Q: What does HISS give for an O dangling bond (backed by two Hf) with Cl in place of the O near the interface of amorphous HfO2 on monolayer WS2 (1.2 Å into the a-HfO2 from interface 1) (remark: one site in one model; shallow levels aren't counted)?
A: The stable charge across the gap of monolayer WS2 is 0.00 e.